calcite-type ScBO3 by MACE-MPA-0 (machine-learned potential) => VRH shear modulus G 75.63 GPa, E_VRH 194.3 GPa, C11 323.0 GPa, C12 126.5 GPa, C13 88.25 GPa, C33 177.0 GPa
tetragonal K3TiF7 (P4/mbm, #127) by PET-MAD-S 1.6 (machine-learned potential) => VRH shear modulus G 13.71 GPa, E_VRH 36.31 GPa, C11 38.73 GPa, C12 33.80 GPa, C13 25.35 GPa, C33 66.37 GPa
MgSiO3 (R3c) by rigid-ion Morse (force field) => VRH shear modulus G 93.34 GPa, E_VRH 243.6 GPa, C11 423.3 GPa, C12 174.7 GPa, C13 97.70 GPa, C33 324.2 GPa [measured: MgSiO3 (bridgmanite, Pnma): shear modulus 184.2 GPa; MgSiO3 (phase not stated): Young's modulus 90 GPa (ceramic)]
cubic Na3AsSe4 (I-43m, #217) by PET-OMAD-S (machine-learned potential) => VRH shear modulus G 6.14 GPa, E_VRH 16.93 GPa, C11 42.83 GPa, C12 13.56 GPa, C44 3.12 GPa, Poisson's ratio (Voigt–Reuss–Hill average) 0.379
BP (R-3m) by PBE+D3(BJ) => VRH shear modulus G 164.0 GPa, E_VRH 371.5 GPa, C11 413.6 GPa, C12 66.37 GPa, C13 35.47 GPa [measured: BP (F-43m): shear modulus 136 GPa, Young's modulus 324 GPa]
Li2NbBiO6 (R3) by MACE-MPA-0 (machine-learned potential) => VRH shear modulus G 29.24 GPa, E_VRH 77.63 GPa, C11 158.3 GPa, C12 75.30 GPa, C13 26.51 GPa, C33 121.5 GPa
trigonal Zn3S2Se (P3m1, #156) by PET-OMat-S (machine-learned potential) => VRH shear modulus G 31.51 GPa, E_VRH 81.18 GPa, C11 113.9 GPa, C12 42.36 GPa, C13 34.86 GPa, C33 122.7 GPa
L11 CoPt by EAM (force field) => VRH shear modulus G 67.27 GPa, E_VRH 184.2 GPa, relative energy E_rel (reference: P4/mmm structure) 41.17 meV per atom, Poisson's ratio (Voigt–Reuss–Hill average) 0.369, aggregate compressional wave velocity VP 4.453 km/s, aggregate shear-wave velocity VS 2.029 km/s [measured: CoPt (phase not stated): Young's modulus 196.13 GPa (tempered after quenching, partly ordered)]
trigonal BaSrHgP2 (P3m1, #156) by PET-OMAD-S (machine-learned potential) => VRH shear modulus G 21.77 GPa, E_VRH 55.83 GPa, C11 82.71 GPa, C12 38.60 GPa, C13 27.79 GPa, C33 49.15 GPa
trigonal Se (P3121, #152) by PBE+D4 => VRH shear modulus G 21.23 GPa, E_VRH 51.47 GPa, C11 40.41 GPa, C12 10.20 GPa, C13 26.82 GPa [measured: shear modulus 6.6 GPa (trigonal gray, polycrystal), Young's modulus 23.4 GPa (hexagonal, isotropic average from single-crystal elastic constants, ultrasonics), C11 18.6 GPa (trigonal, single crystal, 298 K), C12 7.1 GPa (hexagonal, single crystal, 300 K), C13 26.2 GPa (hexagonal, single crystal, 300 K)]
rhombohedral Hf4NbC5 (R-3m, #166) by SevenNet-0 (machine-learned potential) => VRH shear modulus G 146.8 GPa, E_VRH 371.1 GPa, C11 445.6 GPa, C12 152.7 GPa, C13 187.4 GPa, C33 414.7 GPa
trigonal ordered Cd0.5Hg0.5S0.5Se0.5 (P3m1, #156) by Stillinger-Weber (force field) => VRH shear modulus G 27.85 GPa, E_VRH 72.23 GPa, C11 99.76 GPa, C12 42.67 GPa, C13 37.02 GPa, C33 101.0 GPa